Simulation summary

Y2Au4Zn3In intermetallic in P-4m2, tetragonal / r²SCAN / interband ε2 (3 eV): 8.3 / interband ε2 (5 eV): 6.7
YAu2Ga in R-3m / r²SCAN / interband ε2 (0.5 eV): 69 / interband ε2 (0.75 eV): 60 / interband ε2 (1 eV): 32 / interband ε2 (1.25 eV): 21 / interband ε2 (1.5 eV): 16 / interband ε2 (2 eV): 7.3
CrSe2 in P-3m1 / r2SCAN+rVV10 / interband ε2 (3 eV): 10 / interband ε2 (5 eV): 7.8
MgZr5Ni6 intermetallic in Immm, orthorhombic / r²SCAN / interband ε2 (3 eV): 15 / interband ε2 (5 eV): 12
PaHSeI in R3m, rhombohedral / r2SCAN+rVV10 / interband ε2 (3 eV): 4.3 / interband ε2 (5 eV): 4.7
CaAgZnAl intermetallic in F-43m, cubic / r²SCAN / interband ε2 (0.5 eV): 20 / interband ε2 (0.75 eV): 13 / interband ε2 (1 eV): 19 / interband ε2 (1.25 eV): 41 / interband ε2 (1.5 eV): 43 / interband ε2 (2 eV): 16
Ca2Rh5InAs2 in P4/mbm / r²SCAN / interband ε2 (3 eV): 9.4 / interband ε2 (5 eV): 6.5
HfNTe in Pmmn / r2SCAN+rVV10 / interband ε2 (0.5 eV): 0.76 / interband ε2 (0.75 eV): 0.70 / interband ε2 (1 eV): 1.2 / interband ε2 (1.25 eV): 1.3 / interband ε2 (1.5 eV): 0.88 / interband ε2 (2 eV): 0.42
mercury bismuth antimonide (HgBiSb) in P21/m, monoclinic / r2SCAN+rVV10 / interband ε2 (0.5 eV): 0.57 / interband ε2 (0.75 eV): 1.8 / interband ε2 (1 eV): 8.7 / interband ε2 (1.25 eV): 11 / interband ε2 (1.5 eV): 15 / interband ε2 (2 eV): 21
BaMg2Cu intermetallic in Cmcm, orthorhombic / r²SCAN / interband ε2 (3 eV): 6.0 / interband ε2 (5 eV): 2.6
PtLaPO in P4/nmm, tetragonal / r²SCAN / interband ε2 (3 eV): 11 / interband ε2 (5 eV): 4.9
Rh2Y6Te3S in C2/m, monoclinic / r2SCAN+rVV10 / interband ε2 (0.5 eV): 37 / interband ε2 (0.75 eV): 28 / interband ε2 (1 eV): 15 / interband ε2 (1.25 eV): 6.7 / interband ε2 (1.5 eV): 2.6 / interband ε2 (2 eV): 5.3
lanthanum iridium tin antimonide (La2Ir4Sn3Sb) in P-4m2, tetragonal / r²SCAN / interband ε2 (0.5 eV): 39 / interband ε2 (0.75 eV): 39 / interband ε2 (1 eV): 44 / interband ε2 (1.25 eV): 29 / interband ε2 (1.5 eV): 21 / interband ε2 (2 eV): 16
GdMg2Ag intermetallic in Fm-3m, cubic / r²SCAN / interband ε2 (0.5 eV): 58 / interband ε2 (0.75 eV): 42 / interband ε2 (1 eV): 28 / interband ε2 (1.25 eV): 18 / interband ε2 (1.5 eV): 17 / interband ε2 (2 eV): 15
Sc3Os2Al intermetallic in P4/mmm, tetragonal / r²SCAN / interband ε2 (3 eV): 18 / interband ε2 (5 eV): 13
Hf3Ru2Zn in P4/mmm / r²SCAN / interband ε2 (3 eV): 15 / interband ε2 (5 eV): 13